Computed values

With r²SCAN+SOC, we obtain for Ru3GaAl2 in Cmmm a formation energy of -0.59 eV per atom.

With TPSS, we obtain for Br$_{2}$Cs$_{2}$ORb$_{2}$ in I4/mmm (remark: doubtful: it includes the strain energy of another functional's geometry) a formation energy of -1.52 eV per atom.